Simulation summary

ordered Ta0.5Nb0.5W in P2/m, no. 10
functional: r2SCAN+SOC
remark: doubtful: it includes the strain energy of another functional's geometry
heat of formation: -0.04 eV per atom

δ-NW in P-6m2, no. 187, biaxially strained by -0.75% in the (0001) plane
functional: AM05
average DOS within approximately ±0.2 eV of the Fermi level: 0.490 states/eV per atom
mean Fermi velocity ⟨v_F⟩: 7.388 10⁵ m/s
E_strain: 2.638 meV/atom
half-trace of the in-plane stress tensor (compression negative): -5.103 GPa

ordered CoNi3Si1.5Ge0.5 in P3m1, no. 156
functional: PBEsol
mean atomic volume: 10.7 Å³/atom

HfNi2Si2 in I4/mmm, no. 139, biaxially strained by -1.2% in the (001) plane
functional: PBE
(001) out-of-plane strain: 1.277 %

In2PAs in P-4m2
functional: PBEsol
compression modulus: 60 GPa

Al3AsP2 in Imm2, no. 44
functional: LDA
static dielectric constant κ: 10.8

GeO6Si2 in C222, no. 21, uniaxially strained by +0.8% along [001]
functional: PBE
mean atomic volume: 14.9 Å³/atom

NiPd in P4/mmm, no. 123, P4/mmm site ordering, fraction of unlike pairs = 22%
functional: RPBE
net magnetic moment μ: 0.45 μB/atom